We ran r²SCAN on spinel CdSc2Se4 and found that its net magnetization is 0.00 μB per atom.